Calculated properties

With r2SCAN, we obtain for B$_{2}$Se$_{4}$Zn [I-4] a formation energy of -0.34 eV per atom.

With r2SCAN+rVV10, we obtain for the barium zinc aluminum silicide Ba$_{3}$ZnAl$_{2}$Si$_{3}$ [P-62m] a formation energy of -0.49 eV per atom.

Calculations on MgCd2Te3 [Cc] with r2SCAN+rVV10 yield a formation energy of -0.69 eV per atom.

With r2SCAN, we obtain for the silver oxide AgO$_{2}$ [P4$_{2}$/mnm] a formation energy of 0.27 eV per atom.

With r2SCAN+rVV10, we obtain for the potassium cadmium tin telluride K$_{2}$CdSnTe$_{4}$ [I-42m] a formation energy of -0.79 eV per atom.

Calculations on AgAlP$_{2}$Se$_{6}$ [P-31c] with HSE06 yield a formation energy of -0.40 eV per atom.

With r2SCAN, we obtain for Mg2Rh3Al5 [R-3m] a formation energy of -0.66 eV per atom.

With r2SCAN+rVV10, we obtain for K$_{10}$O$_{16}$P$_{4}$Sn [P1] a formation energy of -2.38 eV per atom.

Calculations on CuGa2AsS2 [I-4m2] with HSE06 yield a formation energy of -0.60 eV per atom.

With r2SCAN+rVV10, we obtain for MgAlAsSe [Pmn21] a formation energy of -0.98 eV per atom.

With r2SCAN+rVV10, we obtain for the sodium vanadium tungsten sulfide NaVW$_{2}$S$_{6}$ [P6$_{3}$/mcm] a formation energy of -1.07 eV per atom.

With r2SCANh, we obtain for wurtzite FLi a formation energy of -3.17 eV per atom. Measurements on FLi (Fm-3m) find a formation enthalpy of -616 kJ/mol, or -3.192 eV/atom (298 K).

Calculations on ordered LuI$_{0.5}$Br$_{2.5}$ [Fdd2] with r2SCAN yield a formation energy of -2.00 eV per atom.

Calculations on BeN$_{4}$Si$_{2}$Zn [Pc] with HSE06 yield a formation energy of -1.04 eV per atom.

With vdW-DF-cx, we obtain for the sodium calcium lanthanum nitride Na$_{5}$Ca$_{2}$LaN$_{2}$ [P3m1] a formation energy of -0.52 eV per atom.

With HSE06+D3, we obtain for SOF2 [P21/c] a formation energy of -1.59 eV per atom.